Computed values

1. Cr8O21 (space group P-1): r2SCAN+U formation energy -1.69 eV/atom [observed: formation enthalpy = -4743.6 kJ/mol (298 K)]
2. Al2CaSiS6 (space group Cccm): HSE highest vibration at Γ, without the longitudinal shift, in HSE06 594 cm⁻¹, scattering efficiency of the strongest Raman line above 50 cm⁻¹ in HSE06 455.8 10⁻⁹ per cm and steradian, scattering efficiency of all the Raman lines above 50 cm⁻¹, longitudinal ones aside, in HSE06 1208.4 10⁻⁹ per cm and steradian, share of the strongest Raman line in the spectrum's area, in HSE06 38 %, frequency of the strongest Raman line in HSE06 405 cm⁻¹
3. ZnHg2As2 (space group P212121): r2SCAN+rVV10 volume 24.5 Å³/atom
4. AgCuInGaTe4 (space group I-4), temperature: 900, bands: hse06, carriers: holes, doping: 19: AMSET without the carriers' screening of phonons (r2SCAN's bands fitted to HSE06's, with spin-orbit coupling) share of polar phonons in the pure crystal's scattering of holes at 900 K 87 %, rate at which polar phonons scatter holes in the pure crystal at 900 K 65.2 per ps, conductivity with 10¹⁹ holes per cm³ at 900 K by AMSET 61 S/cm, Seebeck coefficient with 10¹⁹ holes per cm³ at 900 K by AMSET 406 μV/K
5. AlCuGe2N4 (space group Pc): r2SCAN+rVV10 magnetic moment 0.00 μB/atom
6. TiNbO3N (space group P21): r²SCAN calculated least direct gap 2.55 eV
7. gamma-TiCu (space group P4/nmm), (001) surface: r²SCAN surface energy 2.02 J/m2
8. Be2NiCo (101) (space group Pmc21): r²SCAN surface energy 2.60 J/m2